Computed values

Pd5Pb (space group P6/mmm), (11-21) surface by r²SCAN (remark: perhaps lowered by a distortion) -> surface formation energy 0.9 J m-2
Sr₃Pd₂B₂ON₂ (0 0 1) (space group I4/mmm, tetragonal) by r2SCAN+rVV10 -> surface formation energy 0.8 J m-2
CsNO₃ (0 1 0) (space group Pnma, orthorhombic) by r2SCAN+rVV10 -> surface formation energy 0.3 J m-2
Ca5Al6V4O24 (space group I4122), (101) surface by r²SCAN -> surface formation energy 1.2 J m-2
monoclinic ScOF (1 1 1) by r²SCAN -> surface formation energy 0.9 J m-2
Zr₈O₂N₇ (0001) (space group R3̄m, rhombohedral) by r²SCAN -> surface formation energy 0.1 J m-2
Y₄Cu₃₃ (101̄0) (space group P3̄m1, trigonal) by r²SCAN -> surface formation energy 1.6 J m-2
beta-MoGe₂ (1 0 3) (space group I4/mmm, tetragonal) by r2SCAN+rVV10 -> surface formation energy 2.0 J m-2
BiBeO(PO₄) (space group P3₁, trigonal), (101̄0) surface plane by r²SCAN -> surface formation energy 0.7 J m-2
Sc15VReRu8Pt7 (space group R3m), (11-23) surface by GGA-PBEsol -> surface formation energy 2.2 J m-2
KPt₅ (202̄1) (space group P6/mmm, hexagonal) by r²SCAN -> surface formation energy 1.3 J m-2
Ga2AlP3 (space group P3m1), (11-22) surface by r²SCAN -> surface formation energy 1.1 J m-2
CsTlTi2O5 (space group Cm), (110) surface by r²SCAN -> surface formation energy 0.5 J m-2
BeWN₂ (101̄4) (space group R3m, rhombohedral) by r²SCAN (remark: may be polar) -> surface formation energy 2.9 J m-2
Ga2Hf5N3 (space group R-3m), (01-12) surface by r²SCAN -> surface formation energy 1.7 J m-2
TlReO₄ (0 3 1) (space group Pbcn, orthorhombic) by r2SCAN+rVV10 (remark: perhaps lowered by a distortion) -> surface formation energy 0.3 J m-2
CaMgSnTe₃ (011̄3) (space group P3m1, trigonal) by r2SCAN+rVV10 -> surface formation energy 0.4 J m-2
Ti₂W₂N₅ (0001) (space group P3̄m1, trigonal) by r²SCAN -> surface formation energy 0.1 J m-2
In₃AlAs₄ (2 1 0) (space group P4̄3m, cubic) by r²SCAN -> surface formation energy 0.8 J m-2
Ba₁₃Au₁₄Bi₁₄ (011̄1) (space group P3̄, trigonal) by r²SCAN -> surface formation energy 0.5 J m-2
GaSCl (0001) (space group P3c1, trigonal) by r2SCAN+D4 -> surface formation energy 0.1 J m-2
Rb4Cd2WO2F10 (space group Pm), (011) surface by r2SCAN+rVV10 -> surface formation energy 0.4 J m-2
Zr₃O₃N₂ (1 1 1) (space group C2/c, monoclinic) by r²SCAN -> surface formation energy 1.1 J m-2
TiTa3O6 (space group R-3), (21-31) surface by r²SCAN -> surface formation energy 1.2 J m-2
BeGa₂SiN₄ (0 1 0) (space group Pc, monoclinic) by r²SCAN (remark: may be polar) -> surface formation energy 2.5 J m-2
YAu₃ (1 1 2) (space group Cmcm, orthorhombic) by r²SCAN -> surface formation energy 1.0 J m-2
InGa₃S₅ (0 1 0) (space group P1, triclinic) by r2SCAN+rVV10 (remark: may be polar) -> surface formation energy 0.6 J m-2
AuAlTe₂ (1 0 2) (space group I4̄2d, tetragonal) by r2SCAN+rVV10 -> surface formation energy 0.4 J m-2
PtSbAs (1 1 0) (space group P2₁3, cubic) by r2SCAN+rVV10 -> surface formation energy 1.5 J m-2
NiPdSb₂ (101̄2) (space group P3̄m1, trigonal), no spin by r2SCAN+rVV10 -> surface formation energy 1.1 J m-2
Ir₂B (101̄1) (space group P6₃/mmc, hexagonal) by r²SCAN -> surface formation energy 2.2 J m-2
ScPt₆Zn (1 1 3) (space group P4/mmm, tetragonal) by r²SCAN -> surface formation energy 1.9 J m-2